Computed values

| Crystal | Space group | Case | Theory | Result |
|---|---|---|---|---|
| L21 TaCo2Ga | - | - | PBEsol | lowest zone-centre optic mode frequency (negative when imaginary) 184.7 cm⁻¹ |
| BaSrZnTeO6 | No. 8 | - | r2SCAN | lowest zone-centre optic mode frequency (negative when imaginary) 17.69 cm⁻¹; average high-frequency dielectric constant 4.098; zero-frequency electronic refractive index (directional average) 2.024 |
| Mg2C | Fm-3m | +2.25% biaxial strain in the (110) plane | LDA | lowest zone-centre optic mode frequency (negative when imaginary) 351.9 cm⁻¹; average high-frequency dielectric constant 8.731; zero-frequency electronic refractive index (directional average) 2.955 |
| InYO2 | No. 194 | - | LDA | lowest zone-centre optic mode frequency (negative when imaginary) 38.91 cm⁻¹ |
| Ti3Mo2Pt | No. 123 | - | HISS | lowest zone-centre optic mode frequency (negative when imaginary) 41.83 cm⁻¹ |
| Mg3Au2In | No. 123 | - | r2SCAN | lowest zone-centre optic mode frequency (negative when imaginary) 50.78 cm⁻¹ |
| Mg2Cd3ZnSe6 | No. 115 | - | PBEsol | lowest zone-centre optic mode frequency (negative when imaginary) 31.62 cm⁻¹ |
| D022 MoNi3 | - | - | MACE-MPA-0 (machine-learned potential) | lowest zone-centre optic mode frequency (negative when imaginary) 164.3 cm⁻¹ |